Calculated properties

[PBEsol] ordered Ga0.4Al0.6N (I4/mmm), +3.6% shear strain between [110] and [001]: lowest optical-branch frequency at the BZ center (negative for an imaginary mode) = 136.2 1/cm, mean κ_lat (T = 300 K) = 21.32 W/m·K, lattice thermal conductivity perpendicular to the c axis at 300 K = 23.55 W/m·K, direction-averaged lattice contribution to the thermal conductivity at 300 K with every element isotopically pure = 21.44 W/m·K
[r2SCAN] NaYLuF7 (Amm2): lowest optical-branch frequency at the BZ center (negative for an imaginary mode) = -101.0 1/cm, direction-averaged optical dielectric constant = 2.020, directionally averaged long-wavelength refractive index = 1.421